Computed values

We ran DFT (PBE) on monoclinic NiCuAl (010) [Cm] (6.8 Å thick) and found that its ⟨d$_{NN}$⟩ is 2.445 Å, its separation of the film's two opposite outermost atomic planes is 5.668 Å and its smallest interatomic separation is 2.366 Å.
When orthorhombic PbGeSSe (100) [Pmn2$_{1}$] (10.2 Å thick) is calculated with DFT (PBEsol), the ⟨d$_{NN}$⟩ is 2.594 Å, the separation of the film's two opposite outermost atomic planes is 8.097 Å and the smallest interatomic separation is 2.303 Å.
When wurtzite mercury telluride (10$\bar{1}$0) [P6$_{3}$mc] (8.0 Å thick) is calculated with r2SCAN meta-GGA, the ⟨d$_{NN}$⟩ is 2.774 Å, the separation of the film's two opposite outermost atomic planes is 5.803 Å and the smallest interatomic separation is 2.733 Å.
When orthorhombic ZrTiN$_{2}$ (010) [Pmmn] (4.4 Å thick) is calculated with DFT (PBEsol), the ⟨d$_{NN}$⟩ is 2.112 Å, the separation of the film's two opposite outermost atomic planes is 2.249 Å and the smallest interatomic separation is 2.063 Å.
When a sheet of rhombohedral Bi$_{2}$Te$_{3}$ (bismuth telluride) [R$\bar{3}$m] (layer count 2) is calculated with PBE+D3(BJ), the ⟨d$_{NN}$⟩ is 3.098 Å, the out-of-plane distance between the outermost atoms is 17.72 Å and the mean interlayer d-spacing is 10.16 Å.
We ran DFT (PBEsol) on the (0001) surface of Rh2O3 [R-3c] (9.2 Å film) and found that its ⟨d$_{NN}$⟩ is 1.972 Å, its separation of the film's two opposite outermost atomic planes is 7.962 Å and its smallest interatomic separation is 1.909 Å.
When tetragonal GaAl$_{2}$SbAs$_{2}$ (100) [I$\bar{4}$m2] (8.4 Å thick) is calculated with r2SCAN meta-GGA, the ⟨d$_{NN}$⟩ is 2.478 Å, the separation of the film's two opposite outermost atomic planes is 6.826 Å and the smallest interatomic separation is 2.425 Å.
We ran DFT (PBEsol) on stage-1 LiC$_{6}$ (10$\bar{1}$0) (7.5 Å thick) and found that its ⟨d$_{NN}$⟩ is 1.486 Å, its separation of the film's two opposite outermost atomic planes is 6.107 Å and its smallest interatomic separation is 1.292 Å.
We ran DFT (PBEsol) on monoclinic ScInN$_{2}$ (010) [C2/m] (8.1 Å thick) and found that its ⟨d$_{NN}$⟩ is 2.174 Å, its separation of the film's two opposite outermost atomic planes is 6.493 Å and its smallest interatomic separation is 2.035 Å.
When orthorhombic TiNbSi$_{2}$ (100) [Immm] (7.2 Å thick) is calculated with DFT (PBE), the ⟨d$_{NN}$⟩ is 2.575 Å, the separation of the film's two opposite outermost atomic planes is 5.401 Å and the smallest interatomic separation is 2.537 Å.
When monoclinic Al$_{3}$PAs$_{2}$ (010) [Cc] (11.9 Å thick) is calculated with DFT (PBEsol), the ⟨d$_{NN}$⟩ is 2.384 Å, the separation of the film's two opposite outermost atomic planes is 10.41 Å and the smallest interatomic separation is 2.328 Å.
We ran DFT (PBEsol) on S-MgCuAl$_{2}$ (001) (3.6 Å thick) and found that its ⟨d$_{NN}$⟩ is 2.525 Å, its separation of the film's two opposite outermost atomic planes is 2.665 Å and its smallest interatomic separation is 2.488 Å.